Calculated properties

La2O2Se in I4/mmm, no. 139 | r2SCAN | ε_static (point-charge screening): 24.3